Computed values

| compound | symmetry | system | theory | remark | result |
|---|---|---|---|---|---|
| InAs (F-43m) with C on 3.7% of the As sites (6.6×10²⁰ cm⁻³) | - | periodic array of neutral dopants, at the undoped r2SCAN+rVV10 lattice, no spin-orbit coupling | TASK on r2SCAN geometries | not checked against measurements | rms hole–defect scattering matrix element of the dopant multiplied by supercell volume Ω, for q = 0.60 Å⁻¹ at 0.28 eV from the valence band maximum 4 eV Å³ |
| amorphous InGaZnO4 with 6.9 OH groups/nm² | - | surface O atom (bonded to Ga and In, and to In of the adsorbate; 0.5 Å below the adsorbate-free surface's top heavy atom) beside the adsorbed product of the step O-H* + In(acac)3 → O-In(acac)2* + Hacac, coverage 0.86 per nm² | r2SCAN+rVV10 | one small patch, and a learned potential made the glass; the surface is metastable, as it has a lower form; the product may have lower forms | bond length d(O-Ga) 1.88 Å; bond length d(O-In) 2.04 Å; O–In bond length to the adsorbate 2.09 Å |
| OsCl⁻ + O dissociation channel of isolated OsOCl⁻ | - | - | ωB97M-V//ωB97X-D3(BJ) | not checked against measurements; spin-contaminated | energy change on dissociation at 0 K 6.40 eV |
| amorphous In-Ga-Zn-O (In:Ga:Zn = 1:1:4) | - | Zn atom (bonded to 3 O and 1 H; to 4 O without the defect; 1.83 Å from the defect) at an O vacancy holding one H (charge +1; as H on metal; the missing O was bonded to 1 In and 3 Zn; nearest metals Zn at 1.9 Å, Zn at 1.9 Å, Zn at 1.9 Å, In at 2.4 Å and Zn at 3.4 Å) | r2SCAN meta-GGA | not checked against measurements; a learned potential made the glass; without the cell's charged background, about 0.2 eV higher per unit of positive charge; with the core hole its sign may differ | initial-state Zn 1s core-level shift (CLS) from the mean Zn binding energy in the defect-free film 0.54 eV; defect-induced initial-state shift in the Zn 1s binding energy of the same atom 1.06 eV |
| S + Pt system (two neutral atoms in free space) | - | lowest electronic state found, positive if the Pt end is positive | scalar-relativistic r2SCAN | - | dipole moment function μ(R) at R = 0.7 Å 1.90 D; dipole moment function μ(R) at R = 0.8 Å 3.86 D; dipole moment function μ(R) at R = 0.9 Å 0.32 D; dipole moment function μ(R) at R = 1 Å -1.08 D; dipole moment function μ(R) at R = 1.1 Å -0.04 D; dipole moment function μ(R) at R = 1.2 Å 0.53 D |
| quartz (SiO2) | P3221, No. 154 | vacancy on the O sublattice (V_O), charge +2, atom: O with 3 Si at 1.77 to 1.81 Å, 1.8 Å from the defect | PBEsol ΔSCF on r2SCAN geometries | such values missed their lab check | O 1s core-level binding energy shift from the defect-free crystal 3.48 eV |
| Dy2O3 | Ia-3, No. 206 | B-on-O substitution (B_O) | r2SCAN with HSE06 band edges | an unsure finite-size correction; a charge may not be stable; the host's gap may be too narrow; the carriers probably lie mostly on the host's atoms; 4f levels left out | charge-state transition level (+5/+4) referenced to the VBM 2.46 eV; charge-state transition level (+5/+4) under the CBM 2.99 eV; charge-state transition level (+4/+3) referenced to the VBM 2.61 eV; charge-state transition level (+4/+3) under the CBM 2.84 eV |
| a-Si3N4 with 4.3 NH2/nm² and 4.3 NH/nm² | - | MoCl5 adsorbed on a full inhibitor layer of butanoic acid (bound by nPrCOOH + NH2* → C4H7O2* + NH3; 4.3 per nm²), less one molecule per cell,, 1.16 nm² cell, gas at 10 Pa | transition-state theory on HSE06-D3(BJ)//r2SCAN+rVV10 | not checked against measurements; one patch of a glass that a learned potential made; the slab has a lower form; with estimated vibrations | lg θ_eq for molecular adsorption at 400 °C, with no reactions considered -7.9 |
| dimer-reconstructed Si(100)-(2×1) surface with each dimer atom capped by one H | - | etch step (*Si)2(*SiH)Si(OH) + H2O(g) + H2O(g) → (*Si)2Si(OH)2 + *SiH2 + H2O(g) (H2O breaking the Si-Si dimer bond, with a second H2O as the proton's relay), 1.18 nm² cell | transition-state theory on ωB97M-V//r2SCAN+rVV10 | r2SCAN+rVV10 missed its lab check on barriers | log10 of the first-order rate constant in s⁻¹ for reaction of the adsorbed reactant at 25 °C -9.9; log10 of the first-order rate constant in s⁻¹ for reaction of the adsorbed reactant at 250 °C -0.9; log10 of the first-order rate constant in s⁻¹ for reaction of the adsorbed reactant at 600 °C 3.8 |
| amorphous TiO2 with 4.1 OH per nm² | - | tetrakis(tert-butoxo)hafnium adsorbed, 1.46 nm² cell | r2SCAN+rVV10 | crowded by its periodic images; one patch of a glass that a learned potential made | nearest-neighbor distance from the molecule's Hf to surface O 2.13 Å; nearest-neighbor distance from the molecule's O to surface Ti 2.00 Å; maximum Hf-O bond strain in the molecule on adsorption 15 %; Bader charge of the adsorbate 0.15 e |
| a shorted capacitor of polar (Pca21) Hf0.5Zr0.5O2 (001) between Si-ended MoSi2(001) electrodes | - | 8 cation planes thick, ordered alloy, tetragonal MoSi2 strained to fit the film, abrupt single-domain model, polarization counted from cubic fluorite, polarized from bottom to top, with one O moved from the film's outermost layer into the electrode at the top interface, one per 53 Å², neutral cell | PBEsol on r2SCAN+rVV10 geometries | not checked against measurements; an unfinished lab check has two electrodes in the wrong order | net energy of relocating that O atom into the electrode 3.85 eV |
| wurtzite Al0.67Sc0.33N alloyed with Hf at 2.08% of the metal sites and C at 2.08% of the non-metal sites | - | stress-free, one quasi-random Al31Sc16HfCN47 cell | DFT-LDA | the same calculation in HSE06 missed its lab check | calculated band gap E_g (counting any defect levels) 2.62 eV |